crystal; space group; functional; result; observed
Ca3C16Cl2; R-3m; r2SCAN+rVV10; "crystallographic density D_x 2.39 g/cm3; energy relative to competing phases 54 meV/atom; cohesion energy 6.75 eV per atom; total DOS at the Fermi energy 0.16 per eV per atom"; -
Ag2 Hg1 Si1 Te4; P-42m; r2SCAN+rVV10; "crystallographic density D_x 6.37 g/cm3; energy relative to competing phases 50 meV/atom; cohesion energy 2.80 eV per atom; total DOS at the Fermi energy 0.02 per eV per atom"; -
GaGeAsO6; P42nm; r²SCAN; "crystallographic density D_x 6.15 g/cm3; energy relative to competing phases 20 meV/atom; cohesion energy 4.65 eV per atom"; -
C3 Hf2 W1; Immm; r²SCAN; "crystallographic density D_x 13.75 g/cm3; energy relative to competing phases 102 meV/atom; cohesion energy 7.94 eV per atom; total DOS at the Fermi energy 0.28 per eV per atom"; -
Cs2 Ge1 Se3; Cmce; r2SCAN+rVV10; "crystallographic density D_x 3.75 g/cm3; energy relative to competing phases 71 meV/atom; cohesion energy 3.29 eV per atom"; Cs2 Ge1 Se3 (monoclinic): density 4.248 g/cm³ (calculated from X-ray cell)
As3 Cu2 Hf1 Sc1; R3m; r²SCAN; "crystallographic density D_x 7.61 g/cm3; energy relative to competing phases 6 meV/atom; cohesion energy 4.64 eV per atom; total DOS at the Fermi energy 0.14 per eV per atom"; -
Pt8 Te7; R3m; r2SCAN+rVV10; "crystallographic density D_x 11.40 g/cm3; energy relative to competing phases 116 meV/atom; cohesion energy 4.66 eV per atom; total DOS at the Fermi energy 0.50 per eV per atom"; -
Bi1 I1 O5 Pb1; Aem2; r2SCAN+rVV10; "crystallographic density D_x 7.32 g/cm3; cohesion energy 3.59 eV per atom"; -
Ti21W2O48; Pmm2; r2SCAN+U; "crystallographic density D_x 4.68 g/cm3; energy relative to competing phases 48 meV/atom"; -
Os4 Y1 Zr1; P6_3mc; r²SCAN; "crystallographic density D_x 15.06 g/cm3; energy relative to competing phases 20 meV/atom; cohesion energy 7.41 eV per atom; total DOS at the Fermi energy 0.86 per eV per atom"; -
Y5Ni2Au3Pb5; Imm2; r²SCAN; "crystallographic density D_x 9.78 g/cm3; energy relative to competing phases 5 meV/atom; cohesion energy 4.32 eV per atom; total DOS at the Fermi energy 0.44 per eV per atom"; -
O5 Sn1 Zr2; P2_1/c; r²SCAN; "crystallographic density D_x 5.92 g/cm3; cohesion energy 6.74 eV per atom"; -
Ba3 O12 Sr1 Ti4; I4mm; r²SCAN; "crystallographic density D_x 5.77 g/cm3; energy relative to competing phases 6 meV/atom; cohesion energy 6.45 eV per atom"; -
Sr2AgTcO6; P21/c; r²SCAN; "crystallographic density D_x 5.76 g/cm3; energy relative to competing phases 17 meV/atom; cohesion energy 5.01 eV per atom"; -
Fe5 Sn7; I4mm; r²SCAN; "crystallographic density D_x 7.88 g/cm3; energy relative to competing phases 156 meV/atom; cohesion energy 3.69 eV per atom; total DOS at the Fermi energy 0.51 per eV per atom"; -
O3 Sb1 Y1; R-3; r2SCAN+U; crystallographic density D_x 4.52 g/cm3; -